Crystal  System  Functional  Remark  Result
reaction Al(Me-amd)* → Al* + Me-amd* on Al/Co-terminated CoAl(110)  Me-amd: N,N'-dimethylacetamidinate  rev-vdW-DF2  a much lower path may exist; DFT didn't follow the whole path  breaking Al-N bond distance at the TS 1.98 Å; magnitude of the imaginary vibrational wavenumber at the saddle point, slab kept rigid 31 cm^-1; q_Bader(ads) at the TS 0.39 e; change in forward activation energy on including zero-point energy 0.00 eV
elementary step AlH2(N(CH3)2)* → AlH2* + N(CH3)2* over the Al/Ni-terminated NiAl(110) slab  -  rev-vdW-DF2  -  breaking Al-N bond distance at the TS 2.88 Å; magnitude of the imaginary vibrational wavenumber at the saddle point, slab kept rigid 124 cm^-1; q_Bader(ads) at the TS -0.09 e; change in forward activation energy on including zero-point energy -0.04 eV
reaction Al(Me-amd)* → Al* + Me-amd* on Al-terminated θ-CuAl2(001) precovered with 8.2 N per nm²  1.46 nm² cell, Me-amd: N,N'-dimethylacetamidinate  rev-vdW-DF2  the saddle has no imaginary mode on a rigid slab; the surface itself rearranges; the search may have missed a lower arrangement of the layer; may include a further rebuilding of the surface; the barrier may be too low, as DFT didn't follow the whole path; DFT didn't follow the whole path  breaking Al-N bond distance at the TS 2.89 Å; change in forward activation energy on including zero-point energy 0.01 eV
reaction Al(iPr-amd)(CH3)* → Al(CH3)* + iPr-amd* on Cu(111)  iPr-amd: N,N'-diisopropylacetamidinate  rev-vdW-DF2  the saddle has no imaginary mode on a rigid slab  breaking Al-N bond distance at the TS 3.24 Å; q_Bader(ads) at the TS 0.45 e; change in forward activation energy on including zero-point energy -0.03 eV
Al(N(CH3)2)2Cl* → Al(N(CH3)2)Cl* + N(CH3)2* on the Al-terminated Al3Ta(110) surface  -  rev-vdW-DF2  -  breaking Al-N bond distance at the TS 2.85 Å; magnitude of the imaginary vibrational wavenumber at the saddle point, slab kept rigid 179 cm^-1; q_Bader(ads) at the TS -1.20 e; change in forward activation energy on including zero-point energy -0.04 eV
dissociation of adsorbed Al(N(CH3)2)2 into adsorbed Al(N(CH3)2) and N(CH3)2 on Al/Ir-terminated IrAl(110)  -  rev-vdW-DF2  -  breaking Al-N bond distance at the TS 2.62 Å; magnitude of the imaginary vibrational wavenumber at the saddle point, slab kept rigid 173 cm^-1; q_Bader(ads) at the TS 0.62 e; change in forward activation energy on including zero-point energy -0.06 eV
reaction Al(N(CH3)2)I2* → AlI2* + N(CH3)2* on Al/Sc-terminated Al3Sc(111)  -  rev-vdW-DF2  -  breaking Al-N bond distance at the TS 3.19 Å; magnitude of the imaginary vibrational wavenumber at the saddle point, slab kept rigid 24 cm^-1; q_Bader(ads) at the TS -0.93 e; change in forward activation energy on including zero-point energy -0.06 eV
splitting of surface-bound Al(CH3CH(CH2)CH3)2(Me-amd) into the adsorbates Al(CH3CH(CH2)CH3)2 and Me-amd on RhAl(110) terminated by a mixed Al–Rh layer  Me-amd: N,N'-dimethylacetamidinate  rev-vdW-DF2  -  breaking Al-N bond distance at the TS 2.65 Å; magnitude of the imaginary vibrational wavenumber at the saddle point, slab kept rigid 49 cm^-1; q_Bader(ads) at the TS -0.22 e; change in forward activation energy on including zero-point energy -0.01 eV
reaction Al(CH3CH(CH2)CH3)(Me-amd)* → Al(CH3CH(CH2)CH3)* + Me-amd* on Al-terminated RuAl(100)  Me-amd: N,N'-dimethylacetamidinate  rev-vdW-DF2  -  breaking Al-N bond distance at the TS 2.96 Å; magnitude of the imaginary vibrational wavenumber at the saddle point, slab kept rigid 51 cm^-1; q_Bader(ads) at the TS -1.31 e; change in forward activation energy on including zero-point energy 0.01 eV